Calculated properties

When Mg3V2O8 in R-3m is calculated with DFT (r2SCAN), the enthalpy of formation is -2.82 eV atom⁻¹.
We ran hybrid DFT (HSE06) on pyrochlore O7Pt2Y2 and found that its enthalpy of formation is -2.10 eV atom⁻¹.
When hexagonal MoN2Ti in P6_3/mmc, no. 194 is calculated with DFT (r2SCAN), the enthalpy of formation is -1.04 eV atom⁻¹.
When orthorhombic OsRuSi3 in Pbcn, no. 60 is calculated with DFT (r2SCAN), the enthalpy of formation is -0.53 eV atom⁻¹.
When tetragonal AlNaSb4Sn2 in I-4, no. 82 is calculated with DFT (r2SCAN), the enthalpy of formation is -0.08 eV atom⁻¹.
We ran DFT (PBEsol) on Ba4CdSb3O12 in Im-3m and found that its enthalpy of formation is -2.12 eV atom⁻¹.
When monoclinic AgCuHgI6Zn in C2, no. 5 is calculated with r2SCAN+rVV10, the enthalpy of formation is -0.39 eV atom⁻¹.
We ran DFT (r2SCAN) on BiSn4PTe4 in I4/m and found that its enthalpy of formation is -0.16 eV atom⁻¹.